DFT results

## K4GeO4 (space group P-1, #2)
r2SCAN results
distance to the next valence band: 0.01 eV